Simulation summary

1. triclinic As4 O2 S3 Se1 (P1): r2SCAN+D4 (remark: doubtful: it includes the strain energy of another functional's geometry) energy of mixing ΔE_mix (reference states: As2OS2 and As2OSe2, both in space group P1) 5.098 meV/atom
2. triclinic As4 O2 S1 Se3 (P1): PBEsol+D3(BJ) (remark: doubtful: the cell and its end members may not have kept one structure) energy of mixing ΔE_mix (reference states: As2OS2 and As2OSe2, both in space group P1) 0.009 meV/atom